Compound, Symmetry, System, Functional, Result
Ti3AlC (titanium aluminum carbide), #12, "point defect Au_Ti, 1/21 substitution", r2SCAN, a-axis length 5.899 Å; unit-cell parameter b 5.900 Å; lattice constant c 4.175 Å; mean dopant–neighbour distance over the 2 closest atoms 2.121 Å; ΔV/V (per-atom volumes) 0.402 %
La8Ge3Se5, #166, "point defect P_Se (site 1 of 3), 1/10 substitution", r2SCAN, a-axis length 8.769 Å; lattice constant c 21.41 Å; mean dopant–neighbour distance over the 6 closest atoms 3.022 Å; ΔV/V (per-atom volumes) -0.013 %